| Formula | Case | Method | on-site IFC of Co (isotropic) [eV/Å²] |
|---|---|---|---|
| rock-salt MgO | point defect Co_Mg, neutral, 3 unpaired electrons | DFT (r2SCAN) | 11.7 |